formula & symmetry & case & method & remark & result & experiment \\
\hline
CaMgIn & P4/nmm & - & r²SCAN & - & electronic density of states near the Fermi level (within about 0.2 eV) 0.413 states/eV per atom & - \\
rock-salt ScSe & Fm-3m & +1% biaxial strain in the (001) plane & DFT-LDA & - & electronic density of states near the Fermi level (within about 0.2 eV) 0.593 states/eV per atom; average band velocity magnitude at E_F 6.631 10⁵ m/s; strain energy 2.915 meV atom⁻¹; average of the two in-plane principal stresses (tension taken as positive) 2.514 GPa & - \\
VCuAu2 & I-4m2 & - & AM05 & not the ground state & electronic density of states near the Fermi level (within about 0.2 eV) 1.156 states/eV per atom; average band velocity magnitude at E_F 1.763 10⁵ m/s; spin polarisation of the electronic states near the Fermi level 58.73 %; largest on-site spin moment 1.769 μB & - \\
VNb2CN2 & I4/mmm & on the lattice of TiNb2CN2 & r²SCAN & - & electronic density of states near the Fermi level (within about 0.2 eV) 0.511 states/eV per atom & - \\
CoPt3 & Pm-3m & +1.5% biaxial strain in the (001) plane & r2SCAN+SOC & - & electronic density of states near the Fermi level (within about 0.2 eV) 0.790 states/eV per atom; largest on-site spin moment 2.273 μB; largest absolute orbital contribution to an atom's magnetic moment 0.073 μB & unstrained CoPt3 (Cu3Au type, Pm-3m): ordered moment = 1.64 μB (for Co, atomically ordered) \\
Cr2Ta2C3 & C2/m & +2% biaxial strain in the (010) plane & r2SCAN+rVV10 & - & electronic density of states near the Fermi level (within about 0.2 eV) 0.454 states/eV per atom; strain energy 15.33 meV atom⁻¹; average of the two in-plane principal stresses (tension taken as positive) 11.06 GPa & - \\
Zn3Cu & I4/mmm & - & HSE & - & electronic density of states near the Fermi level (within about 0.2 eV) 0.204 states/eV per atom; average band velocity magnitude at E_F 13.53 10⁵ m/s & - \\
WVC2 & Pmm2 & - & r²SCAN & - & electronic density of states near the Fermi level (within about 0.2 eV) 0.725 states/eV per atom; average band velocity magnitude at E_F 3.010 10⁵ m/s & - \\
2H-NbS2 & P63/mmc & -2.4% biaxial strain in the (0001) plane & GFN1-xTB (tight binding) & doubtful: it relaxed to a cell whose proportions differ from the given one's by over 8% & electronic density of states near the Fermi level (within about 0.2 eV) 1.265 states/eV per atom; strain energy 7.597 meV atom⁻¹; average of the two in-plane principal stresses (tension taken as positive) -3.926 GPa & - \\
InGa4As2Sb3 & R3m & +1.5% uniaxial strain along [0001], other dimensions held & MS-PBEl & - & electronic density of states near the Fermi level (within about 0.2 eV) 0.027 states/eV per atom & - \\
HfSn2Te6 & P-3m1 & - & BEEF-vdW & - & electronic density of states near the Fermi level (within about 0.2 eV) 0.358 states/eV per atom & - \\
RuB2 & Pmmn & +1% biaxial strain in the (010) plane & HSE12 & - & electronic density of states near the Fermi level (within about 0.2 eV) 0.107 states/eV per atom & - \\
LaPt2Ag3 & P6/mmm & - & r2SCAN+rVV10 & - & electronic density of states near the Fermi level (within about 0.2 eV) 0.251 states/eV per atom & - \\
BaLaTe2 & R-3m & -1% biaxial strain in the (0001) plane & GGA-PBEsol & - & electronic density of states near the Fermi level (within about 0.2 eV) 0.493 states/eV per atom; average band velocity magnitude at E_F 5.351 10⁵ m/s; strain energy 1.175 meV atom⁻¹; average of the two in-plane principal stresses (tension taken as positive) -0.539 GPa & - \\
Pb4GeSn3 & Cmm2 & - & MGGAC & - & electronic density of states near the Fermi level (within about 0.2 eV) 0.109 states/eV per atom & - \\
Ga4AlN4As & I-4m2 & - & GGA-PBEsol & - & electronic density of states near the Fermi level (within about 0.2 eV) 0.093 states/eV per atom & - \\